Calculated properties

Zr-Re-Be compound ZrReBe [Pnma, #62] by DFT-r2SCAN → calculated band gap 0.0 eV
LiCu2P [P-3m1] by DFT-r2SCAN → volume 13 Å³/atom
λ-Ta₂O₅, temperature: 300 by Boltzmann equation in PET-MAD, on a structure that the potential relaxed and DFT didn't → share of the lattice thermal conductivity that is tunnelling between modes at 300 K by the Boltzmann equation in a learned potential 9 %, share of the heat-carrying phonons' scattering that is by four-phonon collisions at 300 K by the Boltzmann equation in a learned potential 9 %, free path beyond which half of the heat is carried at 300 K by the Boltzmann equation in a learned potential 13.9 nm
potassium aluminum titanium oxide (KAlTiO₄) [I4̄, #82] by DFT-r2SCAN → volume 17 Å³/atom